DFT results

According to r2SCAN with the coupling to phonons, Ca2Er3Te6 [C2/m, No. 12] has a Sommerfeld coefficient γ in r2SCAN of 8.15 mJ/(mol K²).
At the Boltzmann equation in r2SCAN level, CoAl2O4 [Fd-3m, No. 227] (remark: without scattering by spins) shows a ratio of the best direction's lattice thermal conductivity to the worst's at 300 K by the Boltzmann equation in r2SCAN of 1.00, a lattice thermal conductivity in its worst direction at 300 K by the Boltzmann equation in r2SCAN of 29.04 W/(m K) and a mean lattice thermal conductivity at 300 K by the Boltzmann equation in r2SCAN of 29.04 W/(m K).
At the r2SCAN, from the optical spectrum level, MnNi4 [I4/m, No. 87] shows a plasma energy of the free electrons of 5.58 eV.
At the r2SCAN, intrinsic part, bands filled at 300 K level, TaSe3 [P2_1/m, No. 11] shows a spin Hall conductivity in r2SCAN with the spin along its own flow of 71 ħ/e S/cm and a spin Hall conductivity in r2SCAN of -18 ħ/e S/cm.
According to r2SCAN, with a whole hole, RbCuO2 [Cmcm, No. 63] (element: O, hole: whole) has a first inflection of the O K edge with a whole hole of 528.6 eV, a first peak of the O K edge with a whole hole of 529.1 eV, a cross-section at the first peak of the O K edge with a whole hole of 1.112 Mb and a tallest peak of the O K edge with a whole hole of 529.1 eV.
According to r2SCANh, TaSbO4 [Pnna] has an electronic permittivity of 4.99, a lowest optical vibration at Γ of -36 cm⁻¹ and a highest vibration at Γ, with the longitudinal shift of 956 cm⁻¹.
According to derived from AMSET without the carriers' screening of phonons (r2SCAN's bands fitted to HSE06's, with spin-orbit coupling), and from the phonons' Boltzmann equation (r2SCAN), Mg3SeS2 [C2/c, No. 15] (temperature: 300) has a peak figure of merit with holes at 900 K for the lattice scaled from 300 K of 0.411.
At the HSE06+D3 level, CdInAsS [R3m, No. 160] shows a calculated least direct gap of 1.00 eV, a density of 5.34 g/cm³ and an energy above competing phases of 22 meV/atom.
According to DFT-r2SCAN, the (103) surface plane of CaNiN [P4_2/mmc, No. 131] (spin-unpolarized) has a surface energy of 1.5 J/m2.
According to r2SCAN+rVV10, TaV4Sb4 [I4/m] has a net moment of 0.0 μB/atom.
At the DFT-r2SCAN level, the (100) surface plane of bcc Cr shows a work function of 3.7 eV. In experiments on it, the work function is 4.46 eV (single crystal, (100) face).
According to DFT-r2SCAN, Ca10(PO4)6Se [P-3, No. 147] has a largest acousto-optic figure of merit for longitudinal sound of 0.46 10⁻¹⁵ s³/kg, a largest Brillouin figure n⁷p²/ρv of 38.6 10⁻⁹ m² s/kg, a change of the mean refractive index with pressure of 3.12 10⁻³ per GPa and a largest stress-optic coefficient of 1.87 per TPa.
At the DFT-r2SCAN level, Ca2NiPd2 [Immm, No. 71] shows a shear modulus of 31 GPa and a Young's modulus of 83 GPa.
At the r2SCAN+rVV10 level, Pb4InTe5 [I4/mmm, No. 139] shows a volume of 33 Å³/atom.
According to DFT-r2SCAN, Rb2SiAs2 [Ibam, No. 72] has an electronic permittivity by r2SCAN of 5.44.
At the r2SCAN+rVV10 level, the (10-1) surface of Ag4TeSe5 [Pm] shows a surface energy of 0.4 J/m2.